According to r²SCAN, GeAsTe (space group P3m1, no. 156) has a crystal density of 5.64 g/cm^3, an energy relative to competing phases of 77 meV/atom, an E_coh of 2.99 eV per atom and a Fermi-level density of states of 0.09 per eV per atom.
At the r²SCAN level, hexagonal La2O3 (space group P-3m1) shows a m_h* along the heaviest direction of 4.37 m_0, a vertical energy spacing from the valence band edge to the next band below of 0.37 eV, a minimum CB to CB+1 separation ΔE_min around the CBM of 0.80 eV and a minimum splitting between the top two valence bands near the VBM of 0.08 eV.
At the r2SCAN+U level, Na2CrH2F8 (space group C2/m, no. 12) shows a ΔE_f of -2.54 eV per atom.
At the r²SCAN level, HfZr3Sb2 (space group P-4m2) shows a mean atomic volume of 22.5 Å³/atom.